Compound  Symmetry  Functional  Band gap of the bands used, in HSE06 with spin-orbit coupling [eV]
Ba3(BO3)As  #194  r2SCAN's bands fitted to HSE06's (with spin-orbit coupling)  2.25
ordered AlSb0.125As0.875  #216  r2SCAN's bands fitted to HSE06's (with spin-orbit coupling)  1.53
ZnAlAsSe  #160  r2SCAN's bands fitted to HSE06's (with spin-orbit coupling)  2.25
Mg2AsN3  #36  r2SCAN's bands fitted to HSE06's (with spin-orbit coupling)  4.10
Ag2ZnSiSe3S  #8  r2SCAN's bands fitted to HSE06's (with spin-orbit coupling)  1.51
MgP2  #98  r2SCAN's bands fitted to HSE06's (with spin-orbit coupling)  1.98
As4Te3Se3  R3m  r2SCAN's bands fitted to HSE06's (with spin-orbit coupling)  0.48
Cu2ZnSiTe2S2  #5  r2SCAN's bands fitted to HSE06's (with spin-orbit coupling)  1.71